a free-standing (100) film of 2 cation layers cut from body-centred tetragonal (P42/mnm) GaN, indexed on a 5.5 × 5.5 × 3.2 Å cell, bare by one-shot HSE06 on r²SCAN+rVV10 orbitals and geometries (remark: this method missed its lab check; the k-mesh can miss a band edge) → ionisation energy (from the bulk band edge, mean of both faces) 6.23 eV
Mg5Hg3 (P63/mcm), r2SCAN structure by LAK + Boltzmann transport with a constant relaxation time (remark: the same calculation in r2SCAN missed its lab check on Hall coefficients for a constant mean free path) → ordinary weak-field Hall coefficient at 295 K (negative if electron-like) (field along a) 4.51 ×10⁻¹⁰ m³/C, ordinary weak-field Hall coefficient at 295 K (negative if electron-like) (field along c) 4.54 ×10⁻¹⁰ m³/C, ordinary weak-field Hall coefficient at 295 K (negative if electron-like) (averaged over directions) 4.52 ×10⁻¹⁰ m³/C
the gas-phase ion-pair formation e⁻ + WOCl4(OH2) → WOCl4⁻ + H2O⁺ + e⁻ by B2GP-PLYP-D3(BJ)//ωB97X-D3(BJ) (remark: not checked against measurements) → thermochemical threshold energy at 0 K 9.59 eV
amorphous In2O3, In atom (neighbours O at 2.17, 2.18, 2.20, 2.24 and 2.26 Å; nearest metal In at 3.17 Å; 1.98 Å from the defect) at an O vacancy (charge +1; the missing O was bonded to 3 In; nearest metals In at 1.9 Å, In at 2.0 Å, In at 2.9 Å, In at 3.6 Å and In at 3.7 Å) by LAK on r²SCAN geometries (remark: a learned potential made the glass; it may ionize in a larger cell; this form is never the stable one in HSE06) → net s spin on the atom (in its PAW sphere) 0.049 electrons, net p spin on the atom (in its PAW sphere) 0.035 electrons, net d spin on the atom (in its PAW sphere) 0.006 electrons
the gas-phase dissociative ionization e⁻ + Mg(NEtMe)(OH) → Mg(NEtMe) + OH⁺ + 2 e⁻ by ωB97M-V//ωB97X-D3(BJ) (remark: not checked against measurements) → thermochemical threshold energy at 0 K 17.73 eV
reaction Al(hfac)(CH3)* → Al(hfac)* + CH3* on Rh(111), hfac: hexafluoroacetylacetonate by optB88-vdW//rev-vdW-DF2 (remark: this method puts whole depositions too far uphill) → reaction energy (each species adsorbed separately) 0.61 eV
theta-CuAl<sub>2</sub>, Zn<sub>Cu</sub> by DFT-r2SCAN (remark: not checked against measurements) → relaxation volume 4.2 Å³, slope of the formation energy with tensile biaxial strain in the (001) plane -34 meV/%, slope of the formation energy with tensile strain under uniaxial stress along [100] -11 meV/%
a single Co adatom on one layer of pseudomorphic W on Ru(0001) by r²SCAN+rVV10 (remark: this method missed its lab check on metal adatoms; functionals disagree on its spin; the added element's arrangement is assumed) → adsorption energy from the free atom (negative if bound) -4.692 eV